DFT results

formula; symmetry; system; method; remark; resistivity of a 5 nm wide square wire at 295 K [uOhm cm]; resistivity of a 10 nm wide square wire at 295 K [uOhm cm]; resistivity of a 20 nm wide square wire at 295 K [uOhm cm]
fluorite-type CoSi2; Fm-3m; (001) top surface, current along [110], single crystal with fully diffuse surfaces; r2SCAN + a Boltzmann size-effect model; "not checked against measurements; its bulk resistivity comes from a calculation that missed its lab check"; 28.4; 18.2; 13.2
Ru2Al3; I4/mmm; (001) top surface, current in that plane and perpendicular to [100], single crystal with fully diffuse surfaces; r2SCAN + a Boltzmann size-effect model; "not checked against measurements; its bulk resistivity comes from a calculation that missed its lab check"; 20.6; 13.6; 9.92